Simulation summary

* SrCa5Bi6 in P2/m, no. 10: r2SCAN+rVV10 Fermi-level density of states 0.27 per eV per atom
* Ba3Pd4As4 in Pmmm: r²SCAN Fermi-level density of states 0.32 per eV per atom
* Y4AsP3 in Cmmm, no. 65: r²SCAN Fermi-level density of states 0.074 per eV per atom
* FeZn5 in Cmmm, no. 65: r²SCAN Fermi-level density of states 0.25 per eV per atom
* Ti3NbFe8 in R3m, no. 160: r²SCAN Fermi-level density of states 0.66 per eV per atom
* hexagonal Sb2Te in P-3m1, no. 164: r2SCAN+rVV10 Fermi-level density of states 0.050 per eV per atom
* VMo14Cr in P4/mmm, no. 123: r²SCAN Fermi-level density of states 0.48 per eV per atom
* CaLaNi2 in Amm2: r²SCAN Fermi-level density of states 0.71 per eV per atom
* KHgZnF6 in P-31c, no. 163: r²SCAN Fermi-level density of states 0.49 per eV per atom
* Sc2Mo3Si4 in Pnma: r²SCAN Fermi-level density of states 0.26 per eV per atom
* Rh2CrGa in I4/mmm, no. 139: r²SCAN Fermi-level density of states 0.42 per eV per atom
* LaFeAl5 in P4/mmm, no. 123: r²SCAN Fermi-level density of states 0.26 per eV per atom